At the PET-OMat-S (machine-learned potential) level, Co3Ge2 (space group #187) shows a formation energy of -0.10 eV per atom.
According to GGA-PBE, PtNi5 (space group C2/m) has a formation energy of -0.04 eV per atom.